1. a-SiO2 with a surface OH coverage of 4.1 per nm², reaction O-H* + HfCpCl3 → O-HfCl3* + CpH (HfCpCl3 = trichloro(cyclopentadienyl)hafnium), surface cell area 1.45 nm²: optB88-vdW//r²SCAN+rVV10 (remark: r2SCAN+rVV10 missed its lab check on barriers; one patch of a glass that a learned potential made; the reference surface relaxed to a lower form; the slab has a lower form) transition-state energy relative to the separated reactants -0.08 eV